r²SCAN gives monoclinic K$_{2}$O$_{5}$Ti$_{2}$ in C2/m a net magnetic moment of 0.0 μB/atom. r²SCAN gives SrNi2Ge in P63/mmc a formation energy of -0.4 eV/atom. r2SCAN+rVV10 predicts that PbCu2TeSe2 in Cmc21 has a formation energy of -0.2 eV/atom. HSE gives tetragonal CuGaMg$_{2}$Te$_{4}$ in I-42m a calculated band gap of 1.9 eV. r²SCAN predicts that orthorhombic PdScZn in Cmcm has a bulk modulus of 114 GPa. strained cells' levels (r2SCAN, without spin-orbit coupling) predicts that monoclinic Al$_{2}$Cu$_{2}$Se$_{3}$Te in C2 has a holes' deformation potential of 0.9 eV. r2SCAN+rVV10 gives rhombohedral Cd$_{4}$S$_{5}$Zn in R3m a shear modulus of 18 GPa and a Young's modulus of 49 GPa. r2SCAN+rVV10 predicts that orthorhombic CrFO in Pmmn has a density of 4.51 g/cm³, an energy above competing phases of 50 meV/atom and a cohesive energy of 5.22 eV/atom. r²SCAN gives orthorhombic N$_{2}$O$_{3}$Ti$_{3}$ in Cmcm a lattice thermal conductivity along a at 300 K by the Boltzmann equation in r2SCAN of 10.50 W/(m K), a lattice thermal conductivity along b at 300 K by the Boltzmann equation in r2SCAN of 8.81 W/(m K), a lattice thermal conductivity along c at 300 K by the Boltzmann equation in r2SCAN of 10.77 W/(m K), a free path beyond which half of the heat is carried at 300 K by the Boltzmann equation in r2SCAN of 56.2 nm, a mean lattice thermal conductivity with one isotope of each element at 300 K by the Boltzmann equation in r2SCAN of 10.06 W/(m K) and a share of the heat-carrying phonons' scattering that is by four-phonon collisions at 300 K by the Boltzmann equation in r2SCAN of 7.3 %. r²SCAN gives tetragonal Mg$_{3}$N$_{4}$SiSr in I4$_{1}$/a a lattice thermal conductivity along a at 300 K by the Boltzmann equation in r2SCAN of 3.53 W/(m K), a lattice thermal conductivity along b at 300 K by the Boltzmann equation in r2SCAN of 3.53 W/(m K), a lattice thermal conductivity along c at 300 K by the Boltzmann equation in r2SCAN of 3.55 W/(m K), a free path beyond which half of the heat is carried at 300 K by the Boltzmann equation in r2SCAN of 49.7 nm, a mean lattice thermal conductivity with one isotope of each element at 300 K by the Boltzmann equation in r2SCAN of 3.57 W/(m K) and a share of the heat-carrying phonons' scattering that is by four-phonon collisions at 300 K by the Boltzmann equation in r2SCAN of 7.6 %. r²SCAN gives rhombohedral AlFe$_{3}$Sc$_{2}$ in R-3m a net magnetic moment of 0.0 μB/atom. an optimally tuned hybrid (PBE-based) gives schafarzikite-type O$_{4}$Sb$_{2}$Zn a tuned share of exact exchange at short range of 23.8 % and a spread of the Wannier function that it's tuned on of 1.13 Å².